Simulation summary

formula & space group & method & volume per atom [Å3/atom] \\
\hline
Hf3ZrTeS4Se3 & Cm & r²SCAN+D3(BJ) & 24.8 \\
La3TiO6 & P-62m & WC & 20.1 \\
zinc-blende SnC & F-43m & SevenNet-0 (machine-learned potential) & 16.4 \\
NbMoS$_{3}$Se & Cm & PBE+D3(BJ) & 18.3 \\